First-principles data

Formula; Space group; System; Method; Remark; Result
gas-phase ion-pair formation e⁻ + TiCp2Cl2 → TiCpCl2⁺ + Cp⁻ + e⁻; -; -; B2GP-PLYP-D3(BJ)//ωB97X-D3(BJ); not checked against measurements; thermochemical threshold energy at 0 K 8.51 eV
ZrO2 (polar orthorhombic, Pca2_1) with Ca on 3.12% of cation sites and O-site vacancies of which 1.56% of O sites are compensating and 1.56% uncompensated; -; stress-free boundary conditions, one quasirandom Zr31CaO62 simulation cell, whole-cell polarization switching that swaps polar and spacer layers; HSE06 on r²SCAN+rVV10 geometries; not checked against measurements; switching barrier 37.2 meV per formula unit
H2 on the (110) surface of molybdenum precovered with 8.9 chlorine atoms per nm²; -; periodic surface cell of 1.12 square nanometres; rev-vdW-DF2; -; H-H bond length within the adsorbate 0.75 Å
amorphous-phase SiO2; -; reaction Si-O + HF → Si-F + H-O of one molecule with one Si-O bond, lowest of all such bonds tested; rev-vdW-DF2 on r²SCAN+rVV10 geometries; "the same calculation in r2SCAN+rVV10 missed its lab check on reaction energies; a learned potential made the glass"; reaction energy (from the free gas and the empty glass, negative if favourable) -0.98 eV
near-interface oxygen vacancy in a-Al2O3/a-InGaZnO4; -; 4.2 Å deep in the a-Al2O3 layer measured from interface 2, bonded to 3 Al; HSE06 hybrid DFT; "one site in one model; one charge is only metastable; not converged with the cell's size; a lower structure may be missing; this method missed its lab check"; "transition level above valence band of amorphous Al2O3 (+2/0) 4.42 eV; transition level below conduction band of amorphous Al2O3 (+2/0) 1.02 eV"
amorphous Al2O3 surface bearing 7.2 OH groups per nm²; -; "tricarbonyl(cycloheptatriene)molybdenum adsorbed on a full inhibitor layer of ethanol (bound by EtOH + OH* → C2H5O* + H2O; 5.4 per nm²), less one molecule per cell,, 1.11 nm² periodic slab model"; r²SCAN+rVV10; "one patch of a glass that a learned potential made; the slab has a lower form"; "shortest distance from the molecule's O to the surface's Al 2.13 Å; height of the precursor's Mo above the undisturbed layer's top heavy atom 1.2 Å; net Bader charge of the adsorbed molecule -0.03 e"
HF/InP(110) (2.0 molecules nm⁻² adsorbed on the clean surface); -; in-plane supercell area: 1.47 nm2; r²SCAN+rVV10; a rebuilt layer, which a real surface needn't reach; number of broken back bonds in the cell 2
ZnInGaO4; R3m, rhombohedral; Mg interstitial (Mg_i); r²SCAN with HSE06 band edges + a hydrogenic model with r²SCAN's band mass; "a lower state may be missing; the host's gap may be too narrow"; "transition level above valence band (+2/+1) 2.92 eV; transition level below conduction band (+2/+1) 0.11 eV; transition level above valence band (+1/0) 3.00 eV; transition level below conduction band (+1/0) 0.03 eV"
aqueous-phase [Ca(NH2OH)(H2O)7]2+; -; "square antiprismatic, singlet, ligand bound by 1 O on N, protonated at amine N; ligand, in any protonation state: hydroxylamine"; B3LYP-D4/C-PCM with 12 explicit outer waters; -; "mean bond length from Ca to the ligand's O on N 2.418 Å; mean bond length from Ca to water 2.529 Å; number of hydrogen bonds donated to the outer waters 13; number of hydrogen bonds accepted from the outer waters 7"
interface-adjacent O vacancy for o-Hf0.5Zr0.5O2(100) on a-SiO2; -; 5.7 Å deep in the a-SiO2 layer measured from interface 1, bonded to 2 Si; HISS; "one site in one model; includes a wider rearrangement of the stack; not converged with the cell's size; the same calculation in HSE06 missed its lab check"; effective correlation energy U (charge +1) -0.32 eV
reaction SnCl2(CO)(g) + e⁻ → SnCl2(g) + CO⁺(g) + 2e⁻; -; -; ωB97M-V//ωB97X-D3(BJ); not checked against measurements; thermochemical threshold energy at 0 K 14.39 eV
β-Ga2O3; C2/m; vacancy of O next to a vacancy of O, on the O site with 3 Ga neighbours at a mean 1.91 Å and the O site with 3 Ga neighbours at a mean 1.87 Å, net spin 0 μB at charge +2 and 1 μB at charge +1; r2SCAN meta-GGA; "one charge is never the lowest (negative U); such values missed their lab check"; "relaxation energy (charge +2, from the geometry of charge +1) 1.23 eV; Huang Rhys factor (charge +2, from the geometry of charge +1) 59; effective phonon energy (charge +2, along the +2/+1 configuration coordinate) 17 meV; effective phonon energy (charge +1, along the +2/+1 configuration coordinate) 18 meV"
hexagonal GaN; -; substitutional Ge on the Ga site (Ge_Ga), direction-averaged, q = +1, n_def = 1e20 cm⁻³, carrier-phonon scattering not included; PBEsol (partly with r²SCAN force constants) + T-matrix and Boltzmann transport; "the same calculation in r2SCAN missed its lab check on dopants that give free carriers; the defect's scattering is probably a little low"; "lattice thermal conductivity at 200 K 334 W/(m K); lattice thermal conductivity at 400 K 145 W/(m K); lattice thermal conductivity at 600 K 91.6 W/(m K)"
gaseous Zn(CH2Ph)Cl; -; name: (benzyl)chlorozinc; binary-encounter-Bethe (BEB) theory on Hartree-Fock orbitals with an ωB97M-V threshold; not checked against measurements; "peak total electron-impact ionization cross section 20.4 Å²; electron energy at the peak of the ionization cross section 75 eV"
P substituting for Si at the Σ3 (112)[1-10] symmetric tilt grain boundary in fluorite CoSi2; -; substituting on the most open Si site, one solute atom per 1.04 nm²; r2SCAN meta-GGA; not checked against measurements; segregation energy from a substitutional site in bulk CoSi2 (negative if bound) 0.12 eV
diamond cubic Si; Fd-3m, cubic; Y interstitial (Y_i), overall spin moment 2 μB when the defect charge is +1, 3 μB when it is 0; HISS; "the spin is unsure; such values missed their lab check"; "relaxation energy (charge +1, from the geometry of charge 0) 0.06 eV; Huang Rhys factor (charge +1, from the geometry of charge 0) 2.2; effective phonon energy (charge +1, along the +1/0 configuration coordinate) 29 meV; relaxation energy (charge 0, from the geometry of charge +1) 0.05 eV; Huang Rhys factor (charge 0, from the geometry of charge +1) 1.9; effective phonon energy (charge 0, along the +1/0 configuration coordinate) 28 meV"
gas-phase negative ion formation via e⁻ + C2F → CF + C⁻; -; parent molecule: fluoroethynyl radical; CCSD(T)//ωB97X-D3(BJ); not checked against measurements; thermochemical threshold energy at 0 K 3.86 eV
(10-10) surface of AlN with one NH2 group bonded to each outermost aluminum and one hydrogen atom to each outermost nitrogen; -; gain peak (mostly the antisymmetric deformation of CH3 bonded to Si) in the infrared difference spectrum (after less before, reacting groups only, field normal to the surface, 20 cm-1 line width) of the step N-H* + SiMe3(NMe2) → N-SiMe3* + HNMe2, slab model with a cell area of 0.9 nm²; r²SCAN+rVV10; "not checked against measurements; the product may have lower forms"; infrared intensity gained (per cell, as that of one line of the same height) 9.4 km/mol
In-Ga-Zn oxide (amorphous, 3:2:1 metal atomic ratio); -; "Ga atom (neighbours O at 1.83, 1.83, 1.86 and 1.93 Å; nearest metal In at 2.95 Å; 4.88 Å from the defect) at an O vacancy (charge +1; the missing O was bonded to 1 In, 1 Ga and 1 Zn; nearest metals In at 2.2 Å, Ga at 2.5 Å, Zn at 2.6 Å, Zn at 2.7 Å and In at 3.4 Å)"; LAK on r²SCAN geometries; "a learned potential made the glass; it may ionize in a larger cell; this form is never the stable one in HSE06"; "net s spin on the atom (in its PAW sphere) 0.007 electrons; net p spin on the atom (in its PAW sphere) 0.003 electrons; net d spin on the atom (in its PAW sphere) 0.001 electrons"
the gas-phase dissociative ionization e⁻ + HfCp2F2 → HfCp2F⁺ + F + 2 e⁻; -; -; r²SCAN-D4//ωB97X-D3(BJ); not checked against measurements; thermochemical threshold energy at 0 K 12.17 eV
*ZnCl2 → *ZnCl + *Cl over Cu(111); -; -; non-spin-polarized r²SCAN+rVV10//rev-vdW-DF2; "the same calculation in rev-vdW-DF2 missed its lab check; these minima needn't be the lowest"; "forward barrier from the local minimum just before the transition state -0.005 eV; reverse barrier from the local minimum just after the transition state 0.355 eV"
conversion of adsorbed Mo(NH3)(OH) to adsorbed Mo(H2O)(NH2) on Mo/N-terminated β-Mo2N(001); -; -; RPBE//rev-vdW-DF2; "only an estimate, as no saddle converged; further bonds break past the saddle"; activation barrier from the adsorbed reactant 1.13 eV
4H-SiC(11-20), otherwise H-terminated; -; "reaction BH2* → BH* + H* (decomposition of an adsorbed fragment; the group's H moves to a surface C atom that is bonded to its site) at two bonded surface atoms (Si-BH2 and bare C), 1.07 nm² simulation cell"; ωB97M-V//r²SCAN+rVV10; "not checked against measurements; other bonds change too; the initial surface has a lower form; the surface rearranged as it relaxed"; reaction energy -0.03 eV
OH-terminated m-HfO2(-111) (terminal OH: 2.3 nm⁻², bridging OH: 2.3 nm⁻²); -; F atom (bonded to Xe) of intact adsorbed XeF2, adsorbed at an areal density of 0.76/nm²; PBEsol ΔSCF on r²SCAN+rVV10 geometries; "its lab check passed, but had no case like this; at best metastable, as a reacted form is lower; less sure, as electrons probably drifted into a level that the hole pulls down"; core-level F 1s binding energy (from the vacuum level of the adsorbate-free surface, calibrated to one measured line) 690.16 eV